Formula & Symmetry & Functional & Formation energy per atom [eV atom⁻¹] & experimental value \\
\hline
Ti5Si2P2 & Cmce, No. 64 & r2SCAN meta-GGA & -1.08 & - \\
Tl5Te2Cl & I4/mcm, No. 140 & r²SCAN+rVV10 & -0.55 & formation enthalpy = -377.1 kJ/mol (298 K, EMF) \\
Ti2Zn3Ga3 & Pmmm, No. 47 & r2SCAN meta-GGA & -0.41 & - \\
BaSr2Ca5 & Pbam, No. 55 & r2SCAN meta-GGA & 0.01 & - \\